1. CuGe6Y2 in #38: r2SCAN distance from germanium to the furthest atom in its first coordination sphere 2.513 Å
2. Ge6Se5Te in #12, ε_[010] = -0.5%, uniaxial: r2SCAN distance from germanium to the furthest atom in its first coordination sphere 3.170 Å, average transverse strain 0.155 %
3. Ag2BaCu2EuGe4 in #21, ε_[001] = +1%, uniaxial: PBEsol distance from germanium to the furthest atom in its first coordination sphere 2.582 Å, average transverse strain -0.315 %
4. GePdTi in #62: r2SCAN distance from germanium to the furthest atom in its first coordination sphere 2.800 Å
5. Co2Ge2PdPt in #38: PBEsol distance from germanium to the furthest atom in its first coordination sphere 2.936 Å
6. nickel digermanide (NiGe2) in #64, -2% (010) biaxial strain: r2SCAN distance from germanium to the furthest atom in its first coordination sphere 3.099 Å, strain perpendicular to the (010) plane 1.490 %
7. SnGeO4 in Cmmm, +2.4% biaxial strain in the (100) plane: r2SCAN distance from germanium to the furthest atom in its first coordination sphere 1.985 Å, strain perpendicular to the (100) plane -1.076 %
8. Ge2Pd in #64, ε_[001] = +1.5%, uniaxial: r2SCAN distance from germanium to the furthest atom in its first coordination sphere 2.670 Å, average transverse strain -0.487 %